Q: What does PET-OMat-S (machine-learned potential) give for Pt2YCa (P4/mmm, No. 123) ([001] axis strained by +1.5%, remaining dimensions unchanged)?
A: The total energy per atom referenced to zero strain is 1.613 meV atom⁻¹ and the uniaxial stress σ (positive in tension) is 1.595 GPa.

Task: estimate the PET-MAD-S 1.6 (machine-learned potential) result for SnInNb6 (Pm-3, No. 200) (+1% uniaxial strain parallel to [001]).
Answer: total energy per atom referenced to zero strain 0.930 meV atom⁻¹ and uniaxial stress σ (positive in tension) 1.584 GPa